Cs2NaO4V (space group P2_1/m), Cu_i^{×}, 32-atom supercell / HISS / computed largest E_g near the Fermi energy: 3.410 eV / computed highest occupied to lowest unoccupied eigenvalue gap: 0.122 eV / total spin magnetic moment of the cell: 1 μB / highest spin moment of any atom: 0.409 μB
Hf5Si3 (space group P6_3/mcm), Pb_Si, 1 in every 12 substituted / r2SCAN-L / DOS within ~0.4 eV of E_F: 0.506 states/eV per atom
TiRu2Ni3Al4, (110) film, about 8 Å thick, with Pt for the outermost Al / HSE06 / DOS within ~0.2 eV of E_F: 0.488 states/eV per atom
Al4Cu7Ga (space group P-1), (001)-oriented surface, t_film = 6.3 Å / HSE06 (remark: doubtful: it includes the strain energy of another functional's geometry) / surface energy per unit area: 1.04 J m-2
Al2B2P3Sb (space group R3m) / PBEsol / formation energy: -0.13 eV per atom
Au2BaGaMg (space group I-4m2), (100)-oriented surface, t_film = 6.6 Å / r2SCAN+SOC / electron work function: 3.22 eV
CoPt2W (space group I4/mmm), (100)-oriented surface, t_film = 7.5 Å / BEEF-vdW / electron work function: 5.31 eV
ordered PbSe0.5Te0.5 (space group R3m), (11-20)-oriented surface, t_film = 6.5 Å / HSEsol / electron affinity χ: 3.52 eV
D019 Mn3Ga (space group P63/mmc), V substituting for Ga, 1 in 6 / r2SCAN (remark: not the ground state; doubtful) / DOS within ~0.4 eV of E_F: 0.691 states/eV per atom / spin polarisation near the Fermi level: -45.96 % / total spin magnetic moment of the cell: 62.8 μB / highest spin moment of any atom: 3.781 μB
AsBiLi2Mg2 (space group P-4m2) / PET-OMAD-S (machine-learned potential) / V/N: 22.4 A^3/atom
LiCu2Si (space group Fm-3m), (110) surface, 4.0 Å film / HSE12s (remark: doubtful: it includes the strain energy of another functional's geometry) / surface energy per unit area: 0.89 J m-2
N3Sc2Y (space group Cmcm), (100)-oriented surface, t_film = 17.1 Å / HSE06 / IP: 3.86 eV
B2NbNi (space group Pnma), (001)-oriented surface, t_film = 4.1 Å / PBEsol / electron work function: 4.88 eV
CuMg11Y (space group C2/m), Cu_Mg^{×} (next to 1 Cu, 12 Mg and 1 Y), 52-atom supercell / r2SCAN / mean radial displacement of the defect's first coordination shell (positive outward): -0.087 Å
Fe13Ge3 (space group Pm-3m), As_Ge, 1 in every 6 substituted / PET-OMat-S (machine-learned potential) / substitution energy: 0.16 eV
TaMo3S7Te (space group P3m1), neutral S vacancy (site 1 of 7), 36-atom cell / optB88-vdW / DOS within ~0.4 eV of E_F: 0.157 states/eV per atom
Al2C3Hf2Ti3 (space group R-3m), Vac_Al^{×}, 40-atom cell, μ_i = μ_i(pure element) / r2SCAN / defect formation enthalpy ΔH_f: 2.96 eV
CMnO3 (space group P2/c), (010)-oriented surface, t_film = 14.3 Å / PBEsol (remark: not the ground state) / total magnetic moment per atom: 1.00 Bohr magnetons per atom
Al2GaZr (space group I4/mmm), Sn_Ga, 1 in every 9 substituted / PET-MAD-S 1.6 (machine-learned potential) / substitution energy: 0.64 eV
GeSi5 (space group P2/c), (001)-oriented surface, H-terminated 12.3 Å slab / r2SCAN+rVV10 (remark: doubtful: the cells may differ in a second way, such as a distortion that only some of them made, so their differences needn't come from the stated change) / surface formation energy with respect to the bulk and H2 molecules: 0.423 J m-2
Ag3Se4Te (space group Pmn2_1), (010)-oriented surface, t_film = 14.5 Å / PBEsol / electron work function: 5.39 eV
Pb3S2Se2Sn (space group P4/mmm), (110)-oriented surface, t_film = 14.9 Å / PBEsol / computed band-gap energy: 0.20 eV
MoS3TeW (space group Cm) / r2SCAN+D3(BJ) / V/N: 19.9 A^3/atom
orthorhombic Pt3Si, Sb_Si, 1 in every 8 substituted / optB88-vdW / DOS within ~0.4 eV of E_F: 0.345 states/eV per atom